First-principles data

1. one Ag atom adsorbed on the (111) face of TiN terminated by NH in place of every atom of the next N plane: transition-state theory on rev-vdW-DF2 with r2SCAN+rVV10's prefactor (remark: the same calculation in r2SCAN+rVV10 missed its lab check on barriers; an idealized termination; only a scale, as the barrier is under 3 kT) jump rate per path along the easiest diffusion direction at 25 °C 2.7e+11 s⁻¹, jump rate per path along the easiest diffusion direction at 100 °C 3.2e+11 s⁻¹, jump rate per path along the easiest diffusion direction at 250 °C 3.9e+11 s⁻¹, jump rate per path along the easiest diffusion direction at 400 °C 4.3e+11 s⁻¹
2. fluorine adatom on silver (110): transition-state theory on PBEsol with r2SCAN+rVV10's prefactor (remark: the same calculation in r2SCAN+rVV10 missed its lab check on barriers; only a scale, as the barrier is under 3 kT) jump rate per path along the easiest diffusion direction at 100 °C 2.7e+11 s⁻¹, jump rate per path along the easiest diffusion direction at 250 °C 6.3e+11 s⁻¹, jump rate per path along the easiest diffusion direction at 400 °C 1e+12 s⁻¹
3. isolated Al atom adsorbed on graphene at +3% biaxial strain: transition-state theory on rev-vdW-DF2 with r2SCAN+rVV10's prefactor (remark: the same calculation in r2SCAN+rVV10 missed its lab check on barriers) jump rate per path along the easiest diffusion direction at 25 °C 4.9e+10 s⁻¹
4. single ruthenium adatom on W(110) whose surface layer is a quarter Cr: transition-state theory on r2SCAN+rVV10 with PBEsol's prefactor (remark: not checked against measurements; the slab's magnetism may be an artefact; the added element's arrangement is assumed) jump rate per path along the easiest diffusion direction at 25 °C 0.0057 s⁻¹, jump rate per path along the easiest diffusion direction at 100 °C 4.7 s⁻¹, jump rate per path along the easiest diffusion direction at 250 °C 9900 s⁻¹, jump rate per path along the easiest diffusion direction at 400 °C 690000 s⁻¹
5. rhenium adatom on titanium (0001): transition-state theory on RPBE with PBEsol's prefactor (remark: the same calculation in r2SCAN+rVV10 missed its lab check on barriers) jump rate per path along the easiest diffusion direction at 25 °C 1.3e+08 s⁻¹, jump rate per path along the easiest diffusion direction at 100 °C 9.1e+08 s⁻¹, jump rate per path along the easiest diffusion direction at 250 °C 8.1e+09 s⁻¹, jump rate per path along the easiest diffusion direction at 400 °C 2.7e+10 s⁻¹
6. yttrium adatom on copper (100): transition-state theory on r2SCAN+rVV10 (remark: this method missed its lab check on barriers) jump rate per path along the easiest diffusion direction at 25 °C 4.4e+07 s⁻¹, jump rate per path along the easiest diffusion direction at 100 °C 3.7e+08 s⁻¹, jump rate per path along the easiest diffusion direction at 250 °C 4.3e+09 s⁻¹, jump rate per path along the easiest diffusion direction at 400 °C 1.6e+10 s⁻¹
7. isolated Pd adatom on clean β-Mo₂N(001): transition-state theory on RPBE with rev-vdW-DF2's prefactor (remark: the same calculation in r2SCAN+rVV10 missed its lab check on barriers) jump rate per path along the easiest diffusion direction at 25 °C 4e-09 s⁻¹, jump rate per path along the easiest diffusion direction at 100 °C 6.3e-05 s⁻¹, jump rate per path along the easiest diffusion direction at 250 °C 3.8 s⁻¹, jump rate per path along the easiest diffusion direction at 400 °C 1700 s⁻¹
8. a single H adatom on Rh(100): transition-state theory on PBEsol with r2SCAN+rVV10's prefactor (remark: the same calculation in r2SCAN+rVV10 missed its lab check on barriers; only a scale, as the barrier is under 3 kT) jump rate per path along the easiest diffusion direction at 25 °C 1.8e+13 s⁻¹, jump rate per path along the easiest diffusion direction at 100 °C 1.6e+13 s⁻¹, jump rate per path along the easiest diffusion direction at 250 °C 1.5e+13 s⁻¹, jump rate per path along the easiest diffusion direction at 400 °C 1.5e+13 s⁻¹
9. fluorine adatom on ruthenium (101̄0): transition-state theory on PBEsol (remark: the same calculation in r2SCAN+rVV10 missed its lab check on barriers; only a scale, as the barrier is under 3 kT) jump rate per path along the easiest diffusion direction at 250 °C 4.5e+11 s⁻¹, jump rate per path along the easiest diffusion direction at 400 °C 8e+11 s⁻¹
10. boron adatom on aluminum (110): transition-state theory on r2SCAN+rVV10 (remark: this method missed its lab check on barriers; the prefactor is assumed, and may be tenfold off) jump rate per path along the easiest diffusion direction at 25 °C 11 s⁻¹, jump rate per path along the easiest diffusion direction at 100 °C 2900 s⁻¹, jump rate per path along the easiest diffusion direction at 250 °C 1.6e+06 s⁻¹, jump rate per path along the easiest diffusion direction at 400 °C 5.5e+07 s⁻¹
11. a single Pt adatom on Au(111) under 3% of biaxial compression: transition-state theory on PBEsol with r2SCAN+rVV10's prefactor (remark: not checked against measurements) jump rate per path along the easiest diffusion direction at 25 °C 7.1e+10 s⁻¹
12. indium adatom on niobium (110): transition-state theory on PBEsol with r2SCAN+rVV10's prefactor (remark: the same calculation in r2SCAN+rVV10 missed its lab check on barriers; only a scale, as the barrier is under 3 kT) jump rate per path along the easiest diffusion direction at 400 °C 1e+11 s⁻¹
13. single Ni adatom on Si(100)-(2×1), with one OH and one H on each dimer, and every OH on the same side of the row: transition-state theory on rev-vdW-DF2 with r2SCAN+rVV10's prefactor (remark: the same calculation in r2SCAN+rVV10 missed its lab check on barriers; it lies within the top layers, so is no ordinary adatom; the saddle lies beneath the surface) jump rate per path along the easiest diffusion direction at 25 °C 100 s⁻¹, jump rate per path along the easiest diffusion direction at 100 °C 14000 s⁻¹, jump rate per path along the easiest diffusion direction at 250 °C 3.8e+06 s⁻¹, jump rate per path along the easiest diffusion direction at 400 °C 8.4e+07 s⁻¹
14. a single B adatom on bare CoSi2(111), ending in a Si-Co-Si trilayer: transition-state theory on RPBE with r2SCAN+rVV10's prefactor (remark: the same calculation in r2SCAN+rVV10 missed its lab check on barriers; it lies within the top layers, so is no ordinary adatom) jump rate per path along the easiest diffusion direction at 25 °C 3.5e-09 s⁻¹, jump rate per path along the easiest diffusion direction at 100 °C 6.6e-05 s⁻¹, jump rate per path along the easiest diffusion direction at 250 °C 4.9 s⁻¹, jump rate per path along the easiest diffusion direction at 400 °C 2500 s⁻¹
15. single Sn adatom supported on a MoTe₂ monolayer sheet: transition-state theory on PBEsol (remark: the same calculation in r2SCAN+rVV10 missed its lab check on barriers; the search for paths was incomplete; a saddle lies slightly off the traced path; assumes that the spin changes freely along the path; functionals disagree on its spin; the prefactor is assumed, and may be tenfold off; only a scale, as the barrier is under 3 kT) jump rate per path along the easiest diffusion direction at 25 °C 1.9e+12 s⁻¹, jump rate per path along the easiest diffusion direction at 100 °C 3.1e+12 s⁻¹, jump rate per path along the easiest diffusion direction at 250 °C 5.6e+12 s⁻¹, jump rate per path along the easiest diffusion direction at 400 °C 8.4e+12 s⁻¹
16. single Zn adatom on clean InAs(110): transition-state theory on rev-vdW-DF2 with r2SCAN+rVV10's prefactor (remark: the same calculation in r2SCAN+rVV10 missed its lab check on barriers) jump rate per path along the easiest diffusion direction at 25 °C 2.4e+06 s⁻¹, jump rate per path along the easiest diffusion direction at 100 °C 4.1e+07 s⁻¹, jump rate per path along the easiest diffusion direction at 250 °C 1.1e+09 s⁻¹, jump rate per path along the easiest diffusion direction at 400 °C 6.4e+09 s⁻¹